Computed values

compound  space group  system  theory  remark  surface energy σ [J/m2]
WSm$_{3}$O$_{6}$Cl$_{3}$(10$\bar{1}$0) slab  #176  -  DFT (r2SCAN)  -  0.5
TaMgLaCaO$_{6}$(11$\bar{3}$) slab  #7  -  DFT (r2SCAN)  -  1.4
BaRa$_{2}$O$_{3}$(10$\bar{1}$1) slab  #164  -  DFT (r2SCAN)  -  0.5
In$_{3}$Pb$_{2}$Br$_{7}$(110) slab  #36  -  DFT (r2SCAN)  perhaps lowered by a distortion  0.1
Fe$_{3}$Se$_{4}$S$_{2}$(102) slab  #6  no spin  DFT (r2SCAN)  may be polar  1.1
tetragonal dysprosium niobate(112) slab  -  -  DFT (r2SCAN)  -  1.2
GaInZnTe$_{4}$(101) slab  #82  -  r2SCAN+rVV10  -  0.5
SnZr$_{2}$N(10$\bar{1}$1) slab  #194  -  DFT (PBEsol)  -  1.6
NaGeIO$_{6}$(0001) slab  #149  -  DFT (r2SCAN)  -  0.4
In$_{3}$NiCa(001) slab  #62  no spin  DFT (r2SCAN)  -  0.9
GaFe$_{4}$Mn(0001) slab  #156  -  DFT (r2SCAN)  -  2.1
Pd4Te  Fdd2  (051) surface  DFT (r2SCAN)  -  1.1